DFT results

formula, space group, case, theory, remark, result
InAl4BP6, P3m1, -, HLE17, -, harmonic average of the effective mass of holes over crystal directions 0.360 m_e
KTlS, P3m1, -, r2SCAN, -, "lowest ω_opt(Γ) (< 0 if imaginary) 84.67 cm-1; lattice thermal conductivity at 300 K, averaged over x, y and z 1.429 W/mK; lattice contribution to the thermal conductivity normal to the c axis at 300 K 1.581 W/mK; c-axis lattice thermal conductivity at 300 K 1.126 W/mK; average lattice thermal conductivity of the isotopically pure crystal at 300 K 1.432 W/mK"
ScZrPSe, R3m, -, RPA@r2SCAN, -, E_form -1.59 eV atom⁻¹
Zr3S2Se2Te2, P3m1, -, HSE06, doubtful: it includes the strain energy of another functional's geometry, E_form -1.44 eV atom⁻¹
KBiO2, C2/c, -, B1WC, -, calculated minimum direct energy gap 2.785 eV
TeAsCl, P6_3mc, -, HSE06+D3, without LO-TO splitting, highest Γ-point phonon frequency 269 cm-1
AgGeSeS2, C2/m, +3% biaxial strain in the (001) plane, rVV10, -, "near-Fermi-level density of states (DOS, window half-width ≈ 0.2 eV) 0.599 states/eV per atom; E_strain 5.834 meV per atom; half-trace of the in-plane stress tensor (compression negative) 1.295 GPa"
VWRuC, P-6m2, -, PBEsol, -, "near-Fermi-level density of states (DOS, window half-width ≈ 0.2 eV) 0.610 states/eV per atom; modulus of rigidity (Hill average) 129.6 GPa; VRH Young's modulus 340.0 GPa; elastic stiffness coefficient c11 526.8 GPa; elastic stiffness coefficient c12 172.2 GPa; elastic stiffness coefficient c13 189.5 GPa"
SrCuO6I, P312, -, HSE06, doubtful: two programs disagree under PBEsol, calculated E_g 2.70 eV
Rh2CuAl, P4/mmm, -, HSEsol, -, "near-Fermi-level density of states (DOS, window half-width ≈ 0.2 eV) 0.601 states/eV per atom; mean Fermi velocity ⟨v_F⟩ 4.324 10⁵ m/s"
LiZrCu4, F-43m, +4.5% shear strain between [110] and [001], PET-MAD-S 1.6 (machine-learned potential), -, lowest ω_opt(Γ) (< 0 if imaginary) 115.5 cm-1
Nb2W2C3, R3m, -, r2SCAN, -, electron-phonon resistivity at 300 K 51.7 μΩ cm